Computed values

We ran r2SCAN on HSE06 geometries on a nickel substitutional on hafnium in HfSiO$_{4}$ (I4$_{1}$/amd) (charge 0, spin 1, about C1 symmetry, nucleus: O with 1 Si at 1.62 Å, 1 Ni at 2.12 Å and 1 Hf at 2.17 Å, 2.12 Å from the atom with the most spin) and found that its electric quadrupole interaction constant eQV_zz/h of O-17 is 3.38 MHz and its ∫(ρ↑ − ρ↓) dV over the atom's Voronoi cell is 0.034 electrons.
When the vacancy-aluminum pair (V$_\text{O}$–Al$_\text{Zr}$) in monoclinic ZrO$_{2}$ (charge 0, spin 1/2, on the O site with 3 Zr at a mean 2.09 Å, about C1 symmetry, nucleus: O with 1 Al at 1.92 Å and 2 Zr at 2.04 to 2.07 Å, 3.7 Å from the atom with the most spin) is calculated with HSE06 hybrid DFT (remark: the sign means little, as η is near 1), the electric quadrupole interaction constant eQV_zz/h of O-17 is 0.54 MHz and the η is 0.98.
We ran r2SCAN on HSE06 geometries on the nitrogen-lithium pair (N$_\text{O}$–Li$_\text{Zn}$) in wurtzite ZnO (charge -1, spin 1/2, about C3v symmetry, nucleus: O with 1 Li at 1.92 Å and 3 Zn at 1.93 to 1.94 Å, 3.35 Å from the atom with the most spin, mean of 3 alike) and found that its electric quadrupole interaction constant eQV_zz/h of O-17 is 2.81 MHz and its ∫(ρ↑ − ρ↓) dV over the atom's Voronoi cell is 0.006 electrons.
We ran r2SCAN on HSE06 geometries on the vacancy-gallium pair (V$_\text{O}$–Ga$_\text{Al}$) in theta-Al$_{2}$O$_{3}$ (charge -1, spin 1/2, on the Al site with 4 O at a mean 1.77 Å and the O site with 3 Al at a mean 1.79 Å, about C1 symmetry, nucleus: O with 3 Al at 1.75 to 1.89 Å, 1.89 Å from the atom with the most spin) and found that its electric quadrupole interaction constant eQV_zz/h of O-17 is 2.54 MHz and its ∫(ρ↑ − ρ↓) dV over the atom's Voronoi cell is 0.055 electrons.
We ran r2SCAN on HSE06 geometries on In on Hf's site next to interstitial Cu in monoclinic HfO2 (P21/c) (charge -1, spin 1/2, about C1 symmetry, nucleus: O with 4 Hf at 2.09 to 2.30 Å and 1 Cu at 2.27 Å, 2.27 Å from the atom with the most spin) (remark: this charge is never the stable one) and found that its electric quadrupole interaction constant eQV_zz/h of O-17 is 1.11 MHz and its ∫(ρ↑ − ρ↓) dV over the atom's Voronoi cell is 0.073 electrons.
When the oxygen-zirconium pair (O$_\text{i}$–Zr$_\text{In}$) in bixbyite In$_{2}$O$_{3}$ (charge 0, spin 1/2, on the In site with 6 O at a mean 2.19 Å, about C1 symmetry, nucleus: O with 1 Zr at 2.01 Å, 1 O at 2.09 Å and 1 In at 2.10 Å, part of the defect and with the most spin) is calculated with r2SCAN on HSE06 geometries (remark: this charge is never the stable one), the electric quadrupole interaction constant eQV_zz/h of O-17 is -8.72 MHz and the ∫(ρ↑ − ρ↓) dV over the atom's Voronoi cell is 0.545 electrons.
We ran r2SCAN on HSE06 geometries on the lanthanum-aluminum pair (La$_\text{Zr}$–Al$_\text{Hf}$) in ordered Hf$_{0.5}$Zr$_{0.5}$O$_{2}$ (Pc) (polar orthorhombic phase, Hf and Zr in alternate (001) planes, charge -1, spin 1/2, about C1 symmetry, nucleus: O with 2 Zr at 2.04 to 2.17 Å and 1 Hf at 2.13 Å, 4.57 Å from the atom with the most spin) (remark: this charge is never the stable one) and found that its electric quadrupole interaction constant eQV_zz/h of O-17 is 1.08 MHz and its ∫(ρ↑ − ρ↓) dV over the atom's Voronoi cell is 0.042 electrons.
We ran r2SCAN on HSE06 geometries on a vanadium substitutional on germanium in rutile GeO$_{2}$ (charge 0, spin 1/2, about D2h symmetry, nucleus: O with 2 Ge at 1.87 to 1.90 Å and 1 V at 1.91 Å, 1.91 Å from the atom with the most spin, mean of 4 alike) and found that its electric quadrupole interaction constant eQV_zz/h of O-17 is 4.77 MHz and its ∫(ρ↑ − ρ↓) dV over the atom's Voronoi cell is -0.001 electrons.
When the germanium-beryllium pair (Ge$_\text{Ga}$–Be$_\text{Ga}$) in monoclinic Ga$_{2}$O$_{3}$ (charge +1, spin 1/2, on the Ga site with 4 O at a mean 1.84 Å and the Ga site with 4 O at a mean 1.84 Å, about C1 symmetry, nucleus: O with 1 Be at 1.90 Å and 2 Ga at 2.09 to 2.12 Å, with the most spin) is calculated with r2SCAN on HSE06 geometries, the electric quadrupole interaction constant eQV_zz/h of O-17 is -12.6 MHz and the ∫(ρ↑ − ρ↓) dV over the atom's Voronoi cell is 0.840 electrons.
We ran HSE06 hybrid DFT on a titanium substitutional on lanthanum in hexagonal La$_{2}$O$_{3}$ (charge 0, spin 1/2, about Cs symmetry, nucleus: O with 1 Ti at 1.98 Å and 3 La at 2.36 to 2.37 Å, 1.98 Å from the atom with the most spin) (remark: the sign means little, as η is near 1) and found that its electric quadrupole interaction constant eQV_zz/h of O-17 is -1.55 MHz and its η is 0.95.
We ran r2SCAN on HSE06 geometries on an osmium substitutional on titanium in rutile TiO$_{2}$ (P4$_{2}$/mnm) (charge +2, spin 1, about C2h symmetry, nucleus: O with 1 Os at 1.87 Å and 2 Ti at 2.09 to 2.10 Å, 1.87 Å from the atom with the most spin, mean of 2 alike) and found that its electric quadrupole interaction constant eQV_zz/h of O-17 is -1.53 MHz and its ∫(ρ↑ − ρ↓) dV over the atom's Voronoi cell is 0.087 electrons.
We ran r2SCAN on HSE06 geometries on the vacancy-nitrogen pair (V$_\text{O}$–N$_\text{O}$) in cubic Y$_{2}$O$_{3}$ (charge 0, spin 1/2, about C1 symmetry, nucleus: O with 4 Y at 2.22 to 2.35 Å, 2.22 Å from the atom with the most spin) and found that its electric quadrupole interaction constant eQV_zz/h of O-17 is 0.87 MHz and its ∫(ρ↑ − ρ↓) dV over the atom's Voronoi cell is 0.053 electrons.
When the sodium-nitrogen pair (Na$_\text{Mg}$–N$_\text{O}$) in B1 MgO (charge -1, spin 1/2, about C4v symmetry, nucleus: O with 6 Mg at 2.08 to 2.13 Å, 3.01 Å from the atom with the most spin, mean of 4 alike) is calculated with r2SCAN on HSE06 geometries, the electric quadrupole interaction constant eQV_zz/h of O-17 is 0.36 MHz and the ∫(ρ↑ − ρ↓) dV over the atom's Voronoi cell is -0.002 electrons.
When S on O's site next to Zr on Si's site in alpha-quartz SiO2 (P3221) (charge -1, spin 1/2, about C1 symmetry, nucleus: O with 1 Si at 1.58 Å and 1 Zr at 1.99 Å, 1.99 Å from the atom with the most spin) is calculated with r2SCAN on HSE06 geometries, the electric quadrupole interaction constant eQV_zz/h of O-17 is -2.28 MHz and the ∫(ρ↑ − ρ↓) dV over the atom's Voronoi cell is 0.049 electrons.
When an osmium substitutional on titanium in tetragonal TiSrO$_{3}$ (I4/mcm) (charge +2, spin 1, about C1 symmetry, nucleus: O with 1 Os at 1.96 Å, 1 Ti at 1.98 Å and 2 Sr at 2.74 to 2.75 Å, 1.96 Å from the atom with the most spin) is calculated with r2SCAN on HSE06 geometries (remark: some of the distortion may be the host's own), the electric quadrupole interaction constant eQV_zz/h of O-17 is -4.10 MHz and the ∫(ρ↑ − ρ↓) dV over the atom's Voronoi cell is 0.117 electrons.
We ran r2SCAN on HSE06 geometries on the oxygen-nitrogen pair (O$_\text{As}$–N$_\text{As}$) in ZB GaAs (charge 0, spin 1/2, about Cs symmetry, nucleus: O with 3 Ga at 1.99 to 2.00 Å, part of the defect, 3.26 Å from the atom with the most spin) (remark: this charge is never the stable one) and found that its electric quadrupole interaction constant eQV_zz/h of O-17 is 7.03 MHz and its ∫(ρ↑ − ρ↓) dV over the atom's Voronoi cell is 0.055 electrons.
When Ge on Al's site next to O on N's site in wurtzite AlN (P63mc) (charge -1, spin 1/2, about C1 symmetry, nucleus: O with 3 Al at 1.77 to 1.84 Å, part of the defect, 2.59 Å from the atom with the most spin) is calculated with r2SCAN on HSE06 geometries (remark: this charge is never the stable one), the electric quadrupole interaction constant eQV_zz/h of O-17 is 3.88 MHz and the ∫(ρ↑ − ρ↓) dV over the atom's Voronoi cell is 0.023 electrons.